First-principles data

Cs2MnCl5 (space group P4/mmm) was studied in r2SCAN+U+rVV10 fit to orders, where its magnon bandwidth by the fit to orders equals 23 meV, its Curie-Weiss temperature by the fit to orders equals -182 K and its magnon speed by the fit to orders equals 17.9 km/s.
CrBr3 (space group R-3) was studied in r2SCAN+rVV10 fit to orders, where its magnon bandwidth by the fit to orders equals 23 meV, its Curie-Weiss temperature by the fit to orders equals 76 K and its spin-wave stiffness by the fit to orders equals 34 meV Å². In the lab, it shows a Curie-Weiss temperature of 47 K (fit above about 100 K).
Within r2SCAN+U fit to orders, Ac2CoMnO6 (space group C2/m) is found to have a magnon bandwidth by the fit to orders of 172 meV, a Curie-Weiss temperature by the fit to orders of 495 K and a spin-wave stiffness by the fit to orders of 222 meV Å².
Cs2MnF5 (space group P4/mmm) was studied in r2SCAN+U fit to orders, where its magnon bandwidth by the fit to orders equals 19 meV, its Curie-Weiss temperature by the fit to orders equals -147 K, its magnon speed by the fit to orders equals 12.0 km/s and its mean-field Néel temperature by the fit to orders equals 145 K. Experimentally, Cs2MnF5 (phase not stated) has a Curie-Weiss temperature of -345 K (magnetic susceptibility).